{"formula": "pristine (100) surface of TiN", "case": "reaction MoCl5 → MoCl4* + Cl* at a full inhibitor layer of phenylphosphonic acid (bound by PhPO3H2 → PC6H6O3* + ½ H2; 4.5 per nm²), less one molecule per cell,, simulation cell cross-section 1.78 nm²", "xc": "optB88-vdW//r2SCAN+rVV10", "remark": "not checked against measurements; from a constrained structure, not a true saddle; the top may be a constrained point on the way into the layer", "transition-state energy (relative to the separated reactants) [eV]": -1.28, "shift of the transition-state energy by the inhibitor (inhibited less uninhibited surface, each at its best site) [eV]": 3.78}
{"formula": "amorphous HfO2 with 6.7 OH per nm², carrying the product of O-H* + RuCpEt(CO)2 → O-RuEt(CO)2* + CpH", "case": "reaction RuEt(CO)2* + H2 → RuH(CO)2* + C2H6, 1.19 nm² supercell, gas pressure 10 Pa", "xc": "transition-state theory on HSE06-D3(BJ)//r2SCAN+rVV10", "remark": "not checked against measurements; one patch of a glass that a learned potential made; the precursor's own reaction is doubtful", "log10 of the net rate per site in s⁻¹, ignoring competing reactions (150 °C)": -1.6, "log10 of the net rate per site in s⁻¹, ignoring competing reactions (250 °C)": -0.7, "log10 of the net rate per site in s⁻¹, ignoring competing reactions (350 °C)": -0.1, "log10 of the net rate per site in s⁻¹, ignoring competing reactions (450 °C)": 0.3}
{"formula": "α-cristobalite SiO2(101) with 4.9 single silanols per nm²", "case": "reaction O-H* + MoCl5 → O-MoCl4* + HCl, 1.63 nm² cell", "xc": "HSE06-D3(BJ)//r2SCAN+rVV10", "remark": "r2SCAN+rVV10 missed its lab check on barriers; a lower path may exist; a proton moves first, over the path's highest saddle", "transition-state energy (relative to the separated reactants, after a proton's move) [eV]": -1.08, "transition-state energy of a proton's move on adsorption (relative to the separated reactants) [eV]": -0.49}
{"formula": "bare W(110)", "case": "reaction WOCl4 → WOCl3* + Cl* at a full inhibitor layer of aniline (bound by aniline → C6H6N* + ½ H2; 2.7 per nm²), 1.48 nm² cell, gas at 10 Pa", "xc": "transition-state theory on optB88-vdW//r2SCAN+rVV10", "remark": "not checked against measurements; each molecule is taken to wait as the bound ion; from a constrained structure, not a true saddle; the adsorbed precursor is ionized, so this holds only at about one per cell; with estimated vibrations", "Arrhenius activation energy of the reaction from the adsorbed state (400 °C) [eV]": 0.55, "log10 of the rate constant of the reaction from the adsorbed state in s⁻¹ (400 °C)": 8.1, "log10 of the forward rate per site in s⁻¹, ignoring the reverse reaction (400 °C)": 4.0}